Simulation summary

crystal; method; result
coplanar C_S–V_S defect pair in 2D 2H-WS2 (free-standing monolayer); HSE06; "most stable charge with Fermi level in mid gap 0.00 e; highest stable charge 0.00 e; lowest stable charge -1 e"
an adatom of H on free-standing monolayer MoS2 (2H) under 4% biaxial tension; dielectric-dependent range-separated hybrid r2SCAN; "most stable charge with Fermi level in mid gap 1 e; highest stable charge 1 e; lowest stable charge 0.00 e"
Cr on W's site beside O on Se's site in free-standing monolayer 2H-WSe2; dielectric-dependent range-separated hybrid r2SCAN; "most stable charge with Fermi level in mid gap 0.00 e; highest stable charge 0.00 e; lowest stable charge -1 e"
substitutional defect Cu_Mo in an unsupported 2H-MoSe2 sheet one monolayer thick; rev-vdW-DF2; most stable charge with Fermi level in mid gap 0.00 e